DFT results

According to r²SCAN, Sn on the Pd site in Cu3Au-type PdCu3 (on 1 of 8 sublattice sites) has a density of states N(E) averaged over approximately EF ± 0.4 eV of 0.274 states/eV per atom.
According to HSE, Al on the vanadium site in trirutile WV2O6 (on 1 of 8 sublattice sites) has a density of states N(E) averaged over approximately EF ± 0.4 eV of 0.000 states/eV per atom, a total spin magnetic moment of the cell of 14 Bohr magnetons and a highest spin magnetic moment among all atomic sites of 1.653 Bohr magnetons.
According to HSEsol, PdCu4 [#12] has a density of states N(E) averaged over approximately EF ± 0.4 eV of 0.235 states/eV per atom.
At the r²SCAN level, Sn on the Ru site (site 2 of 2) in six-layer hexagonal BaRuO3 (on 1 of 6 sublattice sites) (remark: doubtful: a missing or small moment may come from starting with too little spin, or none) shows a density of states N(E) averaged over approximately EF ± 0.4 eV of 0.621 states/eV per atom.
According to r²SCAN, Mn on the Ti site (site 2 of 2) in Ti8GaC4 [#12] (on 1 of 16 sublattice sites) has a density of states N(E) averaged over approximately EF ± 0.4 eV of 0.577 states/eV per atom.
According to GGA-PBEsol, LuPt2Si2 [#129] has a density of states N(E) averaged over approximately EF ± 0.4 eV of 0.439 states/eV per atom.
According to HSE03, a neutral H interstitial defect in La2ScPdO6 [#12] (supercell of 30 atoms) (remark: doubtful: the average over energy may be far from the value at the Fermi level itself, and can even change the other way) has a density of states N(E) averaged over approximately EF ± 0.4 eV of 0.163 states/eV per atom.
According to r²SCAN, a neutral vacant Ni site (site 2 of 3) in TaNi7 [#187] (supercell of 24 atoms) has a density of states N(E) averaged over approximately EF ± 0.4 eV of 1.323 states/eV per atom.
At the HSE level, Ba3MnSb2O6 [#164] shows a density of states N(E) averaged over approximately EF ± 0.4 eV of 0.154 states/eV per atom, a spin polarisation near the Fermi level of 28.28 % and a highest spin magnetic moment among all atomic sites of 4.223 Bohr magnetons.
According to r²SCAN, a neutral Au vacancy in Mn2AuN [R-3m] (28-atom cell) has a density of states N(E) averaged over approximately EF ± 0.4 eV of 0.529 states/eV per atom, a spin polarisation near the Fermi level of 12.64 %, a total spin magnetic moment of the cell of 52.9 Bohr magnetons and a highest spin magnetic moment among all atomic sites of 3.709 Bohr magnetons.
At the GGA-PBEsol level, Hf3ZrTa4Nb4 [#8] shows a density of states N(E) averaged over approximately EF ± 0.4 eV of 1.285 states/eV per atom and a mixing enthalpy with respect to P3m1 HfTaNb and P3m1 ZrTaNb of 0.062 meV/atom.
According to vdW-DF-C09, a neutral vacant Cu site in CuAsSe [#62] (supercell of 24 atoms) has a density of states N(E) averaged over approximately EF ± 0.4 eV of 0.233 states/eV per atom.
According to r²SCAN+D4+SOC, Au4Ag2Li3 [#12] has a density of states N(E) averaged over approximately EF ± 0.4 eV of 0.242 states/eV per atom.
According to PBEsol+SOC, Mg2PdNi [#123] has a density of states N(E) averaged over approximately EF ± 0.4 eV of 0.365 states/eV per atom.
At the r²SCAN level, Nb3VO8 [#12] shows a density of states N(E) averaged over approximately EF ± 0.4 eV of 0.287 states/eV per atom, a spin polarisation near the Fermi level of 24.07 % and a highest spin magnetic moment among all atomic sites of 2.329 Bohr magnetons.
At the r²SCAN level, ZrTiAs2Se2 [#44] shows a density of states N(E) averaged over approximately EF ± 0.4 eV of 0.221 states/eV per atom.
At the TM level, GeSiCSn [#26] shows a density of states N(E) averaged over approximately EF ± 0.4 eV of 0.077 states/eV per atom.
At the GGA-PBEsol level, Y3Rh2Au3 [#189] shows a density of states N(E) averaged over approximately EF ± 0.4 eV of 0.483 states/eV per atom.
According to r²SCAN, Zr2TiPt9 [#164] has a density of states N(E) averaged over approximately EF ± 0.4 eV of 0.429 states/eV per atom and a mixing enthalpy with respect to Pm-3m TiPt3 and Pm-3m ZrPt3 of 8.023 meV/atom.
At the optB88-vdW level, PtSeTe [C2/m] shows a density of states N(E) averaged over approximately EF ± 0.4 eV of 0.337 states/eV per atom.
At the HSE level, Mg2Pt5AsP [#99] shows a density of states N(E) averaged over approximately EF ± 0.4 eV of 0.201 states/eV per atom.
According to r²SCAN, Ta substituting for Sc in ScVFe4 [F-43m] (1 in 4) (remark: doubtful) has a density of states N(E) averaged over approximately EF ± 0.4 eV of 0.807 states/eV per atom, a spin polarisation near the Fermi level of -33.04 %, a total spin magnetic moment of the cell of 25.08 Bohr magnetons and a highest spin magnetic moment among all atomic sites of 2.557 Bohr magnetons.
At the r²SCAN level, S on the As site in In2AsSb [#129] (on 1 of 8 sublattice sites) shows a density of states N(E) averaged over approximately EF ± 0.4 eV of 0.351 states/eV per atom.
At the GGA-PBEsol level, Re on the S site (site 1 of 3) in Cu2C3S3 [#2] (on 1 of 12 sublattice sites) shows a density of states N(E) averaged over approximately EF ± 0.4 eV of 0.311 states/eV per atom.
According to HSE, BaLa5Sb6 [#12] has a density of states N(E) averaged over approximately EF ± 0.4 eV of 0.451 states/eV per atom.
According to r²SCAN+rVV10+SOC, Pd7Au5 [C2/m] has a density of states N(E) averaged over approximately EF ± 0.4 eV of 1.130 states/eV per atom.
At the r²SCAN+SOC level, Zr on the Y site (site 1 of 3) in Y7Rh3 [#186] (on 1 of 28 sublattice sites) shows a density of states N(E) averaged over approximately EF ± 0.4 eV of 1.057 states/eV per atom.
According to GGA-PBEsol, Si on the Sb site in CaPtSb [#62] (on 1 of 8 sublattice sites) has a density of states N(E) averaged over approximately EF ± 0.4 eV of 0.387 states/eV per atom.
At the DFT-LDA level, Mn substituting for Ru in VRu2Ga [Fm-3m] (1 in 16) shows a density of states N(E) averaged over approximately EF ± 0.4 eV of 0.430 states/eV per atom.
According to MS0, Cl substituting for Se (site 5 of 7) in Hf3ZrSe7Te [P3m1] (1 in 21) has a density of states N(E) averaged over approximately EF ± 0.4 eV of 0.254 states/eV per atom.
At the HSE06+D3(BJ) level, Br substituting for Se (site 2 of 5) in Hf5S3Se5Te2 [P3m1] (1 in 15) shows a density of states N(E) averaged over approximately EF ± 0.4 eV of 0.180 states/eV per atom.
At the HSE level, Ga substituting for W (site 2 of 3) in NbW3Se4Te4 [P3m1] (1 in 9) shows a density of states N(E) averaged over approximately EF ± 0.4 eV of 0.310 states/eV per atom.